Calculated properties

formula, space group, case, method, average volume per atom [Å³/atom]
Ir₁₀TaTi, "Pmmm, orthorhombic", "(001) biaxial strain, ε = +2%", PET-OMat-S (machine-learned potential), 15.1
ordered Hf₀.₅Ti₀.₅S₁.₅Se₀.₅, "Pm, monoclinic", "(100) biaxial strain, ε = +1%", rev-vdW-DF2, 21.4
CoNi₄Si₃Y₂, "P-4m2, tetragonal", P = 6 GPa, PBEsol, 13.8
Cd₆S₂SeTe₃, "Cm, monoclinic", "(001) biaxial strain, ε = +2%", PET-OMAD-S+D3(BJ) (machine-learned potential), 29.1